We ran r2SCAN+rVV10 on a shorted capacitor of wurtzite Al0.67Sc0.33N (0001) on W(110) and under Al(111) (8 cation planes thick, ordered alloy with zigzag chains of the rarer cation, bcc W and fcc Al strained to fit the film, abrupt single-domain model, polarized away from the top interface, at the interface that the polarization points away from) (remark: not checked against measurements; an electrode reconstructed) and found that its N_contacts/A for N(film)–Al(electrode) is 10.9 per nm², its shortest contact distance between film N and electrode Al atoms is 1.92 Å, its average N(film)–Al(electrode) contact distance is 1.94 Å, its N_contacts/A for Sc(film)–Al(electrode) is 14.5 per nm², its shortest contact distance between film Sc and electrode Al atoms is 2.94 Å and its average Sc(film)–Al(electrode) contact distance is 3.25 Å.